Si: the Si(001) surface with 2 B and 4 H added, structure 20c31d; PBEsol; energy relative to the starting structure -3.81 eV